1. o-HfO$_{2}$ (Pca2$_{1}$), vacant O site, charge -1, spin 1/2, on the O site with 4 Hf at a mean 2.18 Å, about C1 symmetry, nucleus: Hf with 6 O at 2.05 to 2.23 Å, 3.22 Å from the atom with the most spin: hybrid DFT (HSE06) (remark: hardly checked against measurements for such a metal; the electron may be partly the host's own; the orbital term is left out, and may be large; the isotropic part lacks core polarization) isotropic hyperfine coupling constant of ¹⁷⁷Hf 4.46 MHz, axial part (A∥ − A$_{iso}$)/2 of the ¹⁷⁷Hf hyperfine tensor 5.82 MHz